Relaxed structures from a DFT study of Ta on Zr's site next to interstitial H in ZrO2 (P21/c)

They can include metastable forms and reference structures, such as a clean host or a free molecule. Learned potentials proposed many of the starting structures, and made any amorphous part.

A periodic cell (HO96TaZr47, charge +2), relaxed in HSE06:
145
Lattice="-4.2653 -10.3944 -5.2491 4.2653 -10.3944 5.2491 -11.1837 5.1972 5.2491" pbc="T T T"
Zr -3.328 -10.162 -3.729
O -4.94 -9.071 -2.745
O -4.495 -11.742 -2.547
O -4.476 -6.538 -2.51
O -2.659 -14.702 -1.835
O -7.743 -9.591 -1.816
O -2.618 -9.5 -1.837
O -2.612 -4.298 -1.829
Zr -5.959 -10.511 -1.556
Zr -6.037 -5.415 -1.525
Zr -3.793 -13.196 -1.092
Zr -8.945 -8.025 -1.095
Zr -3.778 -7.983 -1.089
O -7.166 -12.262 -0.964
O -2.104 -17.301 -0.792
O -2.114 -12.084 -0.785
O -12.417 -6.888 -0.779
O -7.231 -6.927 -0.812
O -2.09 -6.886 -0.782
O -0.21 -19.535 -0.119
O -5.395 -14.315 -0.146
O -0.248 -14.325 -0.123
O -10.526 -9.142 -0.121
O -5.356 -9.107 -0.128
O -0.233 -9.117 -0.121
O -10.519 -3.941 -0.121
O -5.318 -3.925 -0.097
O -0.276 -3.875 -0.105
O -4.972 -11.637 0.102
O -10.067 -6.48 0.115
O -4.916 -6.446 0.124
O -3.069 -13.873 0.794
O -8.193 -8.693 0.78
O -3.04 -8.678 0.798
O -13.338 -3.484 0.782
O -8.189 -3.502 0.792
O -2.953 -3.451 0.821
Zr -1.338 -17.965 1.085
Zr -1.341 -12.773 1.104
Zr -11.639 -7.582 1.099
Zr -6.488 -7.571 1.096
Zr -1.329 -7.57 1.1
Zr -11.63 -2.371 1.093
Zr -6.498 -2.377 1.094
Ta -1.334 -2.351 1.074
Zr -6.474 -12.815 1.151
Zr -4.235 -15.386 1.526
Zr 0.898 -15.375 1.523
Zr -9.4 -10.177 1.519
Zr -4.24 -10.168 1.529
Zr 0.896 -10.176 1.526
Zr -9.409 -4.983 1.524
Zr -4.239 -4.975 1.54
Zr 0.885 -4.96 1.517
Zr -4.257 0.209 1.512
O -2.531 -16.483 1.828
O -7.669 -11.289 1.756
O -2.54 -11.284 1.836
O -12.842 -6.096 1.837
O -7.701 -6.106 1.832
O -2.549 -6.081 1.841
O -2.477 -0.954 1.772
O -7.684 -0.887 1.828
O -0.736 -3.765 2.439
O -5.814 -14.265 2.502
O -0.674 -14.257 2.511
O -10.982 -9.064 2.504
O -5.816 -9.057 2.497
O -0.664 -9.049 2.511
O -10.977 -3.861 2.501
O -5.846 -3.879 2.519
O -5.79 1.322 2.505
O -5.36 -16.934 2.748
O -10.526 -11.723 2.737
O -5.36 -11.741 2.743
O -10.518 -6.535 2.744
O -5.354 -6.519 2.742
O -0.226 -6.506 2.748
O -5.364 -1.357 2.743
O -10.508 -1.331 2.74
O -0.207 -11.732 2.752
O -8.633 -14.69 3.408
O -3.485 -14.709 3.42
O -8.642 -9.511 3.394
O -3.492 -9.5 3.418
O 1.653 -9.514 3.43
O -8.656 -4.312 3.417
O -3.488 -4.253 3.412
O -8.639 0.9 3.412
Zr -6.932 -15.821 3.73
Zr -12.093 -10.607 3.719
Zr -6.927 -10.608 3.71
Zr -1.784 -10.609 3.724
Zr -6.967 -5.452 3.721
Zr -12.074 -5.409 3.726
Zr -1.802 -5.439 3.732
Zr -12.081 -0.205 3.713
Zr -6.941 -0.215 3.719
H -2.534 -2.635 3.811
Zr -9.834 -13.203 4.141
Zr 0.461 -13.207 4.143
Zr -9.854 -8.028 4.147
Zr -9.843 -2.814 4.144
Zr -9.835 2.376 4.143
Zr -4.681 -13.218 4.16
Zr -4.7 -8.016 4.154
Zr 0.454 -8.013 4.154
Zr -4.859 -2.866 4.154
O -8.123 -12.094 4.437
O -2.968 -12.107 4.46
O 2.211 -12.134 4.503
O -8.148 -6.919 4.464
O -2.991 -6.889 4.466
O -8.123 -1.712 4.457
O -6.266 -9.139 5.123
O -1.11 -9.133 5.138
O -6.314 -3.961 5.141
O -10.957 -11.656 5.359
O -5.795 -11.662 5.363
O -0.635 -11.658 5.374
O -10.963 -6.458 5.369
O -5.815 -6.472 5.377
O -0.656 -6.465 5.372
O -5.792 -1.287 5.358
O -10.953 -1.231 5.362
O -11.007 3.901 5.419
O -9.09 -8.7 6.033
O -3.932 -8.69 6.038
O -3.954 -3.48 6.018
O -9.091 1.7 6.031
O 1.223 -8.71 6.053
O -9.099 -3.482 6.053
Zr -7.384 -7.582 6.354
Zr -2.225 -7.581 6.357
Zr -7.404 -2.372 6.365
Zr -5.135 -10.178 6.765
Zr -5.13 -4.985 6.787
O -8.576 -11.289 7.087
O -8.586 -6.102 7.099
O -3.425 -6.095 7.089
O -8.595 -0.879 7.081
O -6.703 -9.059 7.757
O -6.71 -3.861 7.76
O -6.249 -6.523 8.017
Zr -7.815 -5.394 8.965

A periodic cell (HO96TaZr47), relaxed in HSE06:
145
Lattice="-4.2653 -10.3944 -5.2491 4.2653 -10.3944 5.2491 -11.1837 5.1972 5.2491" pbc="T T T"
Zr -3.358 -10.169 -3.743
O -4.946 -9.068 -2.776
O -4.497 -11.695 -2.54
O -4.486 -6.546 -2.511
O -2.62 -14.696 -1.834
O -7.749 -9.48 -1.837
O -2.612 -9.502 -1.845
O -2.659 -4.397 -1.823
Zr -6.063 -10.625 -1.523
Zr -6.049 -5.423 -1.528
Zr -3.821 -13.2 -1.122
Zr -8.959 -8.013 -1.096
Zr -3.806 -8.021 -1.104
O -2.101 -17.31 -0.801
O -2.103 -12.095 -0.802
O -12.377 -6.913 -0.798
O -7.253 -6.889 -0.782
O -2.087 -6.925 -0.795
O -7.276 -12.073 -0.734
O -0.16 -19.513 -0.182
O -5.38 -14.325 -0.134
O -0.229 -14.324 -0.13
O -10.521 -9.13 -0.119
O -5.373 -9.13 -0.125
O -0.231 -9.134 -0.119
O -10.521 -3.931 -0.123
O -5.381 -3.94 -0.129
O -0.215 -3.944 -0.129
O -4.921 -11.661 0.111
O -10.06 -6.459 0.125
O -4.915 -6.463 0.123
O -3.042 -3.48 0.747
O -3.054 -13.883 0.774
O -8.189 -8.697 0.789
O -3.04 -8.696 0.79
O -13.34 -3.479 0.793
O -8.188 -3.503 0.785
Zr -1.364 -2.301 1.034
Zr -1.345 -17.973 1.095
Zr -6.5 -12.772 1.108
Zr -1.347 -12.775 1.087
Zr -11.638 -7.577 1.095
Zr -6.485 -7.573 1.102
Zr -1.336 -7.578 1.098
Zr -11.631 -2.377 1.098
Zr -6.486 -2.378 1.099
Zr -4.245 -15.365 1.517
Zr 0.901 -15.39 1.516
Zr -9.397 -10.174 1.528
Zr -4.246 -10.174 1.524
Zr 0.907 -10.187 1.527
Zr -9.394 -4.977 1.53
Zr -4.241 -4.961 1.514
Zr 0.886 -4.958 1.518
Zr -4.263 0.218 1.542
O -2.537 -16.485 1.825
O -2.534 -11.285 1.833
O -12.836 -6.087 1.826
O -2.541 -6.084 1.822
O -7.696 -0.902 1.832
O -7.698 -11.294 1.858
O -7.697 -6.106 1.855
O -2.673 -1.019 1.947
O -5.814 -14.26 2.5
O -0.676 -14.257 2.492
O -10.968 -9.064 2.503
O -5.812 -9.057 2.503
O -0.618 -9.057 2.52
O -10.965 -3.865 2.505
O -5.819 -3.862 2.502
O -0.677 -3.816 2.473
O -5.824 1.334 2.507
O -5.362 -16.924 2.74
O -10.515 -11.733 2.742
O -5.356 -11.727 2.744
O -0.204 -11.73 2.743
O -0.22 -6.52 2.749
O -10.511 -1.335 2.749
O -10.512 -6.534 2.751
O -5.361 -6.525 2.756
O -5.387 -1.333 2.755
O -8.626 -14.686 3.407
O -3.483 -14.691 3.402
O -8.636 -9.486 3.424
O -3.48 -9.49 3.41
O -8.637 -4.296 3.42
O -3.483 -4.277 3.396
O -8.637 0.89 3.408
O 1.708 -9.543 3.482
Zr -6.928 -15.815 3.721
Zr -12.09 -10.61 3.714
Zr -6.924 -10.606 3.732
Zr -1.778 -10.617 3.727
Zr -12.084 -5.413 3.718
Zr -6.933 -5.416 3.734
Zr -1.788 -5.402 3.711
Zr -12.086 -0.222 3.727
Zr -6.943 -0.223 3.73
Zr -9.822 -13.205 4.131
Zr -4.687 -13.214 4.149
Zr 0.457 -13.245 4.111
Zr -9.842 2.381 4.145
O 2.305 -12.311 4.226
Zr -9.84 -8.012 4.156
Zr -4.691 -8.012 4.155
Zr 0.447 -8 4.171
Zr -9.846 -2.816 4.156
Zr -4.695 -2.813 4.159
O -8.119 -12.086 4.466
O -2.977 -12.095 4.459
O -8.15 -6.875 4.5
O -2.987 -6.882 4.461
O -8.14 -1.708 4.47
O -6.265 -9.121 5.133
O -1.123 -9.131 5.127
O -6.267 -3.93 5.138
O -10.871 3.921 5.325
O -10.962 -11.659 5.363
O -5.79 -11.656 5.369
O -0.634 -11.663 5.36
H 2.597 -10.581 5.425
O -10.955 -6.455 5.375
O -5.812 -6.465 5.397
O -0.649 -6.465 5.364
O -10.957 -1.268 5.374
O -5.812 -1.265 5.38
O -3.927 -8.693 6.034
O -3.938 -3.507 6.044
O -9.074 1.703 6.037
O -9.099 -8.668 6.07
O 1.191 -8.672 6.061
O -9.098 -3.488 6.062
Zr -2.229 -7.571 6.35
Zr -7.392 -7.557 6.386
Zr -7.385 -2.382 6.362
Zr -5.132 -10.172 6.774
Zr -5.156 -4.979 6.795
O -8.561 -11.279 7.068
O -3.443 -6.104 7.093
O -8.558 -6.043 7.145
O -8.581 -0.889 7.084
O -6.702 -9.05 7.752
O -6.745 -3.889 7.779
O -6.288 -6.497 8.048
Ta -7.875 -5.426 9.074

A periodic cell (HO96TaZr47, charge -1, net moment 1 μB), relaxed in HSE06:
145
Lattice="-4.2653 -10.3944 -5.2491 4.2653 -10.3944 5.2491 -11.1837 5.1972 5.2491" pbc="T T T"
Zr -3.375 -10.173 -3.751
O -4.955 -9.067 -2.755
O -4.504 -11.683 -2.544
O -4.487 -6.55 -2.514
O -2.614 -9.5 -1.852
O -2.614 -14.678 -1.843
O -7.754 -9.475 -1.831
O -2.672 -4.423 -1.815
Zr -6.069 -10.624 -1.523
Zr -6.048 -5.421 -1.531
Zr -3.827 -13.197 -1.13
Zr -8.962 -8.01 -1.094
Zr -3.81 -8.024 -1.105
O -2.109 -17.281 -0.783
O -2.108 -12.086 -0.801
O -12.36 -6.926 -0.812
O -7.255 -6.887 -0.779
O -2.086 -6.936 -0.801
O -7.284 -12.067 -0.723
O -0.18 -19.449 -0.129
O -5.384 -14.314 -0.138
O -0.233 -14.314 -0.132
O -10.518 -9.133 -0.119
O -5.381 -9.13 -0.118
O -0.229 -9.131 -0.119
O -0.212 -3.951 -0.132
O -10.518 -3.933 -0.125
O -5.394 -3.944 -0.124
O -4.925 -11.658 0.109
O -10.059 -6.459 0.129
O -4.914 -6.465 0.117
H -1.586 -0.255 0.253
O -3.055 -13.882 0.767
O -8.192 -8.693 0.795
O -3.048 -8.698 0.789
O -13.322 -3.5 0.785
O -8.192 -3.5 0.786
O -3.057 -3.481 0.764
Zr -1.383 -2.26 0.996
Zr -1.338 -17.975 1.093
Zr -6.503 -12.772 1.109
Zr -1.345 -12.771 1.087
Zr -11.646 -7.575 1.093
Zr -6.485 -7.573 1.1
Zr -1.336 -7.58 1.097
Zr -11.635 -2.38 1.094
Zr -6.486 -2.379 1.098
Zr -4.244 -15.364 1.513
Zr 0.901 -15.385 1.516
Zr -9.402 -10.171 1.533
Zr -4.251 -10.175 1.526
Zr -9.396 -4.977 1.53
Zr -4.242 -4.961 1.513
Zr 0.879 -4.95 1.516
Zr -4.264 0.221 1.543
Zr 0.922 -10.178 1.557
O -2.544 -16.48 1.832
O -2.545 -11.292 1.835
O -12.836 -6.088 1.827
O -2.54 -6.084 1.818
O -7.699 -0.901 1.827
O -7.7 -11.289 1.86
O -7.697 -6.103 1.852
O -2.707 -1.033 1.977
O -5.811 -14.258 2.499
O -0.68 -14.26 2.486
O -10.966 -9.055 2.502
O -5.818 -9.057 2.506
O -0.658 -9.061 2.506
O -10.965 -3.865 2.505
O -5.82 -3.863 2.503
O -0.673 -3.816 2.477
O -5.827 1.336 2.506
O -5.357 -16.925 2.744
O -10.516 -11.723 2.749
O -5.361 -11.727 2.744
O -0.212 -11.734 2.742
O -5.362 -6.528 2.744
O -0.219 -6.524 2.743
O -10.511 -1.339 2.747
O -10.511 -6.528 2.755
O -5.397 -1.335 2.76
O -8.622 -14.691 3.404
O -3.484 -14.688 3.405
O -8.64 -9.485 3.433
O -3.488 -9.498 3.413
O -8.635 -4.295 3.417
O -3.488 -4.285 3.404
O -8.638 0.886 3.4
O 1.661 -9.509 3.466
Zr -6.93 -15.816 3.716
Zr -12.093 -10.608 3.719
Zr -6.932 -10.609 3.735
Zr -1.776 -10.616 3.726
Zr -12.086 -5.41 3.719
Zr -6.929 -5.415 3.73
Zr -1.779 -5.401 3.707
Zr -12.087 -0.224 3.727
Zr -6.946 -0.222 3.73
Zr -9.835 -13.221 4.136
Zr -4.688 -13.214 4.148
Zr 0.467 -13.244 4.119
Zr -9.849 2.384 4.134
Zr -9.843 -8.003 4.162
Zr -4.691 -8.01 4.153
Zr 0.462 -8.024 4.157
Zr -9.846 -2.818 4.157
Zr -4.693 -2.814 4.161
O 2.274 -12.348 4.257
O -2.983 -6.89 4.448
O -8.124 -12.09 4.462
O -2.982 -12.095 4.459
O -8.148 -6.874 4.496
O -8.141 -1.704 4.468
O -6.265 -9.122 5.134
O -1.13 -9.129 5.127
O -6.266 -3.929 5.133
O -10.807 3.897 5.324
O -5.794 -11.657 5.368
O -0.645 -11.661 5.364
O -10.956 -11.64 5.364
O -10.954 -6.452 5.38
O -5.804 -6.46 5.367
O -0.66 -6.448 5.368
O -10.958 -1.27 5.372
O -5.813 -1.263 5.386
O -3.932 -8.687 6.035
O -9.091 -3.49 6.05
O -3.937 -3.5 6.045
O -9.061 1.688 6.026
O -9.104 -8.658 6.08
O 1.193 -8.676 6.066
Zr -2.225 -7.567 6.343
Zr -7.382 -7.551 6.385
Zr -7.384 -2.376 6.367
Zr -5.135 -10.172 6.773
Zr -5.161 -4.984 6.794
O -8.562 -11.283 7.063
O -3.423 -6.088 7.076
O -8.526 -6.029 7.142
O -8.587 -0.892 7.09
O -6.715 -9.066 7.751
O -6.73 -3.865 7.769
O -6.218 -6.533 7.979
Ta -7.816 -5.426 9.069

A periodic cell (HO96TaZr47, charge +2), relaxed in DD-r2SCAN (20.6% exact exchange):
145
Lattice="-4.2734 -10.3983 -5.2344 4.2734 -10.3983 5.2344 -11.1317 5.1992 5.2344" pbc="T T T"
Zr -3.337 -10.17 -3.718
O -4.944 -9.07 -2.731
O -4.489 -11.749 -2.546
O -4.466 -6.541 -2.507
O -2.678 -14.732 -1.807
O -7.745 -9.616 -1.789
O -2.638 -9.531 -1.809
O -2.629 -4.322 -1.801
Zr -5.952 -10.512 -1.547
Zr -6.025 -5.41 -1.519
Zr -3.789 -13.195 -1.088
Zr -8.925 -8.021 -1.091
Zr -3.774 -7.981 -1.086
O -7.14 -12.28 -0.975
O -2.084 -17.331 -0.81
O -2.092 -12.114 -0.804
O -7.195 -6.953 -0.83
O -12.367 -6.915 -0.797
O -2.069 -6.915 -0.801
O -0.219 -19.544 -0.111
O -5.389 -14.322 -0.139
O -0.256 -14.332 -0.115
O -10.504 -9.145 -0.113
O -5.349 -9.113 -0.12
O -0.241 -9.122 -0.113
O -10.499 -3.942 -0.114
O -5.31 -3.926 -0.09
O -0.287 -3.876 -0.094
O -4.95 -11.641 0.095
O -10.03 -6.479 0.109
O -4.894 -6.446 0.118
O -3.076 -13.851 0.815
O -8.185 -8.67 0.8
O -3.047 -8.656 0.818
O -13.317 -3.458 0.803
O -8.182 -3.476 0.812
O -2.955 -3.429 0.839
Zr -1.329 -17.975 1.084
Zr -6.452 -12.822 1.149
Zr -1.333 -12.782 1.102
Zr -11.6 -7.589 1.097
Zr -6.465 -7.578 1.094
Zr -1.321 -7.578 1.098
Zr -11.592 -2.376 1.092
Zr -6.474 -2.381 1.093
Ta -1.326 -2.355 1.072
Zr -4.22 -15.396 1.523
Zr 0.899 -15.385 1.52
Zr -9.369 -10.184 1.516
Zr -4.225 -10.176 1.526
Zr 0.897 -10.185 1.523
Zr -9.378 -4.988 1.521
Zr -4.223 -4.981 1.536
Zr 0.886 -4.966 1.515
Zr -4.24 0.204 1.511
O -7.625 -11.269 1.733
O -2.499 -16.462 1.802
O -2.508 -11.262 1.81
O -12.781 -6.072 1.81
O -7.654 -6.081 1.807
O -2.517 -6.059 1.816
O -7.637 -0.861 1.803
O -2.451 -0.935 1.752
O -0.738 -3.761 2.442
O -5.795 -14.266 2.504
O -0.67 -14.259 2.511
O -10.949 -9.064 2.505
O -5.798 -9.056 2.498
O -0.661 -9.05 2.511
O -10.944 -3.859 2.502
O -5.827 -3.876 2.519
O -5.771 1.326 2.506
O -5.327 -16.942 2.735
O -10.48 -11.727 2.725
O -5.328 -11.745 2.73
O -0.189 -11.737 2.739
O -10.471 -6.538 2.731
O -5.321 -6.522 2.73
O -0.207 -6.51 2.735
O -5.331 -1.358 2.73
O -10.461 -1.332 2.728
O -8.614 -14.718 3.421
O -3.48 -14.738 3.433
O -8.621 -9.536 3.406
O -3.488 -9.527 3.431
O 1.642 -9.542 3.443
O -8.637 -4.337 3.43
O -3.481 -4.276 3.421
O -8.622 0.875 3.427
Zr -6.896 -15.82 3.72
Zr -12.045 -10.605 3.71
Zr -6.893 -10.605 3.702
Zr -1.764 -10.606 3.715
Zr -12.025 -5.405 3.717
Zr -6.932 -5.447 3.712
Zr -1.78 -5.436 3.721
Zr -12.033 -0.199 3.705
Zr -6.906 -0.209 3.71
H -2.492 -2.642 3.79
Zr -9.793 -13.2 4.131
Zr -4.654 -13.216 4.149
Zr 0.474 -13.205 4.133
Zr -9.812 -8.024 4.136
Zr -4.672 -8.012 4.144
Zr 0.467 -8.011 4.144
Zr -4.828 -2.861 4.143
Zr -9.801 -2.809 4.134
Zr -9.794 2.384 4.134
O -8.066 -12.122 4.405
O -2.925 -12.135 4.427
O -8.089 -6.945 4.431
O -2.948 -6.915 4.434
O -8.065 -1.737 4.424
O 2.237 -12.158 4.476
O -6.237 -9.142 5.117
O -1.095 -9.138 5.131
O -6.281 -3.961 5.134
O -10.899 -11.656 5.34
O -5.751 -11.662 5.343
O -10.904 -6.458 5.349
O -5.75 -1.282 5.34
O -10.894 -1.227 5.342
O -0.606 -11.66 5.354
O -5.771 -6.47 5.357
O -0.626 -6.464 5.352
O -10.95 3.904 5.399
O -9.06 -8.678 6.039
O -3.916 -8.667 6.045
O -3.933 -3.458 6.021
O -9.061 1.728 6.037
O 1.227 -8.69 6.059
O -9.069 -3.458 6.058
Zr -7.338 -7.589 6.337
Zr -2.193 -7.588 6.34
Zr -7.358 -2.376 6.35
Zr -5.096 -10.185 6.748
Zr -5.091 -4.99 6.769
O -8.508 -11.267 7.048
O -3.37 -6.071 7.049
O -8.527 -0.853 7.041
O -8.518 -6.08 7.061
O -6.662 -9.059 7.744
O -6.669 -3.859 7.745
O -6.194 -6.526 7.99
Zr -7.759 -5.391 8.942

A periodic cell (HO96TaZr47), relaxed in DD-r2SCAN (20.6% exact exchange):
145
Lattice="-4.2734 -10.3983 -5.2344 4.2734 -10.3983 5.2344 -11.1317 5.1992 5.2344" pbc="T T T"
Zr -3.365 -10.179 -3.731
O -4.954 -9.076 -2.762
O -4.487 -11.709 -2.535
O -4.477 -6.554 -2.51
O -2.641 -14.729 -1.807
O -7.75 -9.507 -1.813
O -2.633 -9.532 -1.817
O -2.676 -4.419 -1.798
Zr -6.052 -10.63 -1.515
Zr -6.037 -5.421 -1.523
Zr -3.817 -13.203 -1.115
Zr -8.94 -8.013 -1.093
Zr -3.803 -8.021 -1.101
O -2.083 -17.341 -0.817
O -2.085 -12.127 -0.819
O -2.07 -6.952 -0.813
O -12.334 -6.939 -0.813
O -7.221 -6.916 -0.798
O -7.247 -12.101 -0.743
O -0.168 -19.522 -0.175
O -5.375 -14.334 -0.124
O -0.239 -14.334 -0.122
O -10.501 -9.137 -0.112
O -5.368 -9.138 -0.117
O -0.241 -9.141 -0.112
O -10.501 -3.936 -0.114
O -5.374 -3.944 -0.122
O -0.225 -3.948 -0.119
O -4.902 -11.666 0.107
O -10.028 -6.461 0.119
O -4.896 -6.465 0.116
O -3.06 -13.867 0.795
O -8.181 -8.681 0.807
O -3.049 -8.677 0.808
O -13.319 -3.456 0.816
O -8.179 -3.484 0.803
O -3.043 -3.468 0.759
Zr -1.353 -2.321 1.039
Zr -1.336 -17.99 1.09
Zr -6.479 -12.784 1.109
Zr -1.34 -12.786 1.086
Zr -11.601 -7.587 1.094
Zr -6.464 -7.583 1.1
Zr -1.33 -7.588 1.096
Zr -11.595 -2.384 1.097
Zr -6.463 -2.386 1.097
Zr -4.23 -15.379 1.515
Zr 0.901 -15.402 1.513
Zr -9.368 -10.185 1.525
Zr -4.233 -10.184 1.521
Zr 0.905 -10.195 1.521
Zr -9.366 -4.986 1.526
Zr -4.228 -4.97 1.51
Zr 0.887 -4.97 1.516
Zr -4.245 0.209 1.539
O -2.509 -16.473 1.801
O -7.655 -11.278 1.837
O -2.505 -11.268 1.808
O -12.777 -6.066 1.802
O -7.654 -6.089 1.831
O -2.513 -6.067 1.8
O -7.653 -0.881 1.808
O -2.647 -1.013 1.936
O -5.797 -14.267 2.502
O -0.672 -14.262 2.493
O -10.937 -9.068 2.503
O -5.797 -9.06 2.505
O -0.621 -9.062 2.518
O -10.934 -3.866 2.505
O -5.802 -3.864 2.502
O -0.677 -3.821 2.475
O -5.806 1.333 2.506
O -5.331 -16.935 2.728
O -10.47 -11.742 2.729
O -5.326 -11.735 2.732
O -0.188 -11.737 2.73
O -10.467 -6.54 2.737
O -5.329 -6.531 2.743
O -0.204 -6.528 2.736
O -10.466 -1.339 2.736
O -5.356 -1.339 2.744
O -8.609 -14.717 3.421
O -3.478 -14.722 3.413
O -8.618 -9.516 3.437
O -3.477 -9.518 3.422
O -8.618 -4.322 3.43
O -3.476 -4.299 3.404
O -8.62 0.867 3.421
O 1.7 -9.557 3.473
Zr -6.896 -15.818 3.713
Zr -12.042 -10.611 3.706
Zr -6.892 -10.607 3.724
Zr -1.76 -10.618 3.717
Zr -12.037 -5.412 3.709
Zr -6.9 -5.415 3.725
Zr -1.769 -5.401 3.702
Zr -12.039 -0.218 3.717
Zr -6.909 -0.22 3.721
Zr -9.783 -13.207 4.122
Zr -4.661 -13.216 4.139
Zr 0.473 -13.243 4.1
Zr -9.8 -8.011 4.146
Zr -4.667 -8.011 4.146
Zr -9.805 -2.814 4.143
Zr -9.803 2.386 4.135
O 2.326 -12.325 4.2
Zr 0.459 -8.001 4.157
Zr -4.669 -2.811 4.15
O -8.063 -12.117 4.435
O -2.937 -12.125 4.428
O -2.949 -6.908 4.432
O -8.085 -1.733 4.438
O -8.097 -6.901 4.471
O -6.239 -9.128 5.129
O -1.108 -9.138 5.119
O -6.239 -3.936 5.131
O -10.904 -11.662 5.342
O -0.604 -11.668 5.341
O -0.622 -6.467 5.344
O -10.831 3.93 5.309
O -5.747 -11.66 5.35
H 2.579 -10.573 5.38
O -10.899 -6.458 5.353
O -5.771 -6.467 5.377
O -10.901 -1.267 5.354
O -5.771 -1.265 5.361
O -3.912 -8.676 6.039
O -9.047 1.728 6.044
O 1.197 -8.661 6.058
O -9.071 -8.65 6.075
O -9.067 -3.469 6.06
O -3.924 -3.489 6.051
Zr -2.199 -7.582 6.333
Zr -7.341 -2.392 6.345
Zr -7.35 -7.567 6.372
Zr -5.096 -10.183 6.757
Zr -5.121 -4.99 6.78
O -8.494 -11.259 7.029
O -8.515 -0.868 7.045
O -3.392 -6.087 7.057
O -8.496 -6.027 7.108
O -6.663 -9.054 7.74
O -6.709 -3.893 7.767
O -6.236 -6.504 8.022
Ta -7.824 -5.421 9.044

A periodic cell (HO96TaZr47, charge -1, net moment 1 μB), relaxed in DD-r2SCAN (20.6% exact exchange):
145
Lattice="-4.2734 -10.3983 -5.2344 4.2734 -10.3983 5.2344 -11.1317 5.1992 5.2344" pbc="T T T"
Zr -3.378 -10.182 -3.739
O -4.961 -9.076 -2.741
O -4.494 -11.695 -2.54
O -4.479 -6.56 -2.513
O -2.633 -14.71 -1.816
O -7.754 -9.501 -1.806
O -2.631 -9.531 -1.823
O -2.692 -4.452 -1.789
Zr -6.056 -10.63 -1.514
Zr -6.035 -5.42 -1.526
Zr -3.822 -13.199 -1.125
Zr -8.942 -8.011 -1.09
Zr -3.806 -8.026 -1.101
O -2.092 -17.31 -0.796
O -2.089 -12.117 -0.817
O -12.316 -6.953 -0.826
O -2.067 -6.965 -0.818
O -7.222 -6.914 -0.794
O -7.254 -12.094 -0.727
O -0.184 -19.463 -0.121
O -5.377 -14.323 -0.129
O -0.241 -14.325 -0.123
O -10.496 -9.14 -0.112
O -5.374 -9.138 -0.109
O -0.237 -9.14 -0.111
O -0.218 -3.958 -0.121
O -10.496 -3.939 -0.116
O -5.384 -3.949 -0.118
O -4.903 -11.663 0.106
O -10.024 -6.461 0.124
O -4.893 -6.467 0.112
H -1.617 -0.257 0.222
O -3.06 -13.868 0.787
O -8.182 -8.678 0.814
O -3.055 -8.68 0.809
O -13.299 -3.477 0.808
O -8.181 -3.482 0.805
O -3.056 -3.47 0.774
Zr -1.372 -2.277 0.997
Zr -1.33 -17.993 1.09
Zr -6.481 -12.785 1.111
Zr -1.337 -12.783 1.087
Zr -11.607 -7.586 1.092
Zr -6.462 -7.583 1.099
Zr -1.329 -7.591 1.095
Zr -11.596 -2.387 1.094
Zr -6.461 -2.387 1.096
Zr -4.227 -15.379 1.511
Zr 0.902 -15.399 1.513
Zr -9.371 -10.183 1.531
Zr -4.235 -10.186 1.525
Zr -9.366 -4.986 1.527
Zr -4.226 -4.97 1.509
Zr 0.88 -4.962 1.514
Zr -4.245 0.211 1.541
Zr 0.923 -10.185 1.551
O -2.514 -16.468 1.809
O -7.656 -11.273 1.841
O -2.515 -11.275 1.812
O -12.775 -6.069 1.803
O -7.653 -6.086 1.829
O -2.511 -6.067 1.796
O -7.653 -0.88 1.803
O -2.684 -1.033 1.973
O -5.793 -14.266 2.501
O -0.675 -14.265 2.487
O -10.933 -9.059 2.503
O -5.8 -9.06 2.508
O -0.659 -9.065 2.505
O -10.931 -3.867 2.505
O -5.801 -3.865 2.502
O -0.672 -3.819 2.477
O -5.807 1.335 2.506
O -5.325 -16.937 2.732
O -10.47 -11.731 2.737
O -5.329 -11.736 2.734
O -0.194 -11.74 2.73
O -10.464 -6.535 2.742
O -5.329 -6.534 2.733
O -0.202 -6.531 2.731
O -10.464 -1.343 2.735
O -5.366 -1.341 2.749
O -8.603 -14.722 3.419
O -3.477 -14.719 3.417
O -8.62 -9.514 3.446
O -3.483 -9.526 3.426
O -8.614 -4.321 3.426
O -3.479 -4.307 3.412
O -8.618 0.862 3.412
O 1.656 -9.518 3.457
Zr -6.896 -15.82 3.709
Zr -12.044 -10.61 3.711
Zr -6.898 -10.61 3.728
Zr -1.756 -10.617 3.717
Zr -12.036 -5.41 3.712
Zr -6.895 -5.415 3.721
Zr -1.76 -5.399 3.699
Zr -12.039 -0.22 3.718
Zr -6.911 -0.22 3.721
Zr -9.795 -13.223 4.126
Zr -4.66 -13.217 4.138
Zr 0.484 -13.245 4.106
Zr -4.665 -8.01 4.144
Zr 0.473 -8.023 4.145
Zr -9.804 -2.816 4.145
Zr -9.807 2.387 4.125
O 2.309 -12.382 4.224
Zr -9.802 -8.004 4.152
Zr -4.666 -2.813 4.152
O -8.067 -12.121 4.433
O -2.939 -12.125 4.428
O -2.944 -6.915 4.42
O -8.085 -1.728 4.436
O -8.093 -6.902 4.467
O -6.237 -9.129 5.129
O -1.113 -9.137 5.12
O -6.236 -3.935 5.125
O -5.749 -11.661 5.349
O -0.611 -11.667 5.344
O -10.897 -11.647 5.344
O -5.763 -6.463 5.35
O -0.632 -6.451 5.349
O -10.762 3.903 5.309
O -10.897 -6.456 5.359
O -10.9 -1.271 5.352
O -5.77 -1.264 5.367
O -3.914 -8.669 6.039
O -9.056 -3.472 6.046
O -9.029 1.71 6.033
O 1.2 -8.667 6.065
O -9.075 -8.642 6.086
O -3.921 -3.485 6.051
Zr -2.194 -7.577 6.328
Zr -7.338 -2.386 6.35
Zr -7.338 -7.563 6.371
Zr -5.097 -10.183 6.756
Zr -5.123 -4.994 6.779
O -8.493 -11.263 7.024
O -3.373 -6.073 7.042
O -8.465 -6.015 7.104
O -8.52 -0.874 7.053
O -6.674 -9.071 7.739
O -6.687 -3.865 7.752
O -6.17 -6.544 7.955
Ta -7.766 -5.426 9.041
